DFT results

r²SCAN+U gives manganese niobate [P4₂/mnm, #136] a formation enthalpy of -2.8 eV per atom. r²SCAN gives Ba2YNbO6 [I4/m] a formation enthalpy of -3.4 eV per atom. r²SCAN predicts that Ir₂ZnSn₂ [Pcca, #54] (no spin) has a formation enthalpy of -0.2 eV per atom. r²SCAN predicts that ilmenite-type zinc metatitanate has a formation enthalpy of -2.7 eV per atom. Experiment gives it a formation enthalpy of -309.1 kcal/mol, or -2.681 eV/atom (298 K). r²SCAN predicts that Ni₃PdSi₄ [P2₁/m, #11] has a formation enthalpy of -0.5 eV per atom. r²SCAN gives Y₈P₆N [Fm3̄m, #225] a formation enthalpy of -1.7 eV per atom. HSEsol gives Mg₃BeS₄ [P4̄3m, #215] a formation enthalpy of -1.4 eV per atom. r²SCAN predicts that Li3Mg2ZnAs3 [I-4m2] has a formation enthalpy of -0.8 eV per atom. r²SCAN+rVV10 predicts that Li₁₅Mg₉Pd₁₁AgSn₁₂ [P3m1, #156] has a formation enthalpy of -0.6 eV per atom. r²SCAN gives fluorite-type mercuric fluoride a formation enthalpy of -1.6 eV per atom. When it is measured, the formation enthalpy is -422.6 kJ/mol (cubic, 298 K). r²SCAN+rVV10 predicts that CuZn [P6̄m2, #187] has a formation enthalpy of -0.1 eV per atom. When CuZn (β′, Pm-3m) is measured, the formation enthalpy is -23.45 kJ/mol (298 K). r²SCAN gives MgTi₄O₃ [R3̄m, #166] a formation enthalpy of -2.2 eV per atom. r²SCAN+rVV10 predicts that GeSiTe3 [R-3] has a formation enthalpy of -0.1 eV per atom. HSE06+D3 gives emplectite (BiCuS₂) a formation enthalpy of -0.4 eV per atom. When BiCuS2 (Pnma) is measured, the formation enthalpy is -138.2 kJ/mol (298 K, EMF). r²SCAN predicts that CdAlSiAs₃ [Cc, #9] has a formation enthalpy of -0.3 eV per atom. r²SCAN predicts that MoOs₆ [P6₃/m, #176] has a formation enthalpy of 0.0 eV per atom. r²SCAN gives Tm₁₁S₁₄ [Cm, #8] a formation enthalpy of -2.3 eV per atom. r²SCAN gives SrCo₂Al₉ [P6/mmm, #191] a formation enthalpy of -0.4 eV per atom. r²SCAN predicts that KBaBiTeO₆ [R3, #146] has a formation enthalpy of -1.8 eV per atom. r²SCAN+rVV10 predicts that YBeSi₂ [Cmcm, #63] has a formation enthalpy of -0.4 eV per atom. r²SCAN predicts that Mg2Cu3Zn [R-3m] has a formation enthalpy of -0.2 eV per atom. r²SCAN gives ordered Ga₀.₇₅Al₀.₂₅P [P4̄3m, #215] a formation enthalpy of -0.6 eV per atom. r²SCAN gives Sr₂CaTi₃Pd₆Sb₆ [P3m1, #156] a formation enthalpy of -0.8 eV per atom. vdW-DF3-opt2 predicts that Sn₃TeS₆ [C2, #5] has a formation enthalpy of -0.4 eV per atom. r²SCAN+rVV10 gives Sn₄S₅ [P2₁3, #198] a formation enthalpy of -0.4 eV per atom. HSE06 gives BeGa₂O₄ [Pnma, #62] a formation enthalpy of -2.2 eV per atom. r²SCAN gives TiRuAl₂Si₂ [F222, #22] a formation enthalpy of -0.5 eV per atom. r²SCAN predicts that TiSnF6 [P1] has a formation enthalpy of -3.2 eV per atom. r²SCAN+rVV10 gives CsAgSiTe₃ [P2₁3, #198] a formation enthalpy of -0.4 eV per atom. r²SCAN gives Li₂Ti₅N₇ [C2/m, #12] a formation enthalpy of -1.7 eV per atom. GGA-PBEsol predicts that BaRh₂Ge₂ [I4/mmm, #139] has a formation enthalpy of -0.8 eV per atom. r²SCAN gives RbTeO₃ [C2/c, #15] a formation enthalpy of -1.3 eV per atom.